DFT results

With WC, we obtain for Co₂Ge₂Si (#164) an E_form of -0.28 eV per atom.

With r2SCAN+rVV10, we obtain for Zn₅InTe (zinc indium telluride) (#123) an E_form of 0.11 eV per atom.

Calculations on intermetallic VOsPt₂ (#123) with PET-OMat-S (machine-learned potential) yield an E_form of -0.30 eV per atom.

With PET-OMat-S (machine-learned potential), we obtain for Ni₆Zn₂C (nickel zinc carbide) (#225) an E_form of -0.19 eV per atom.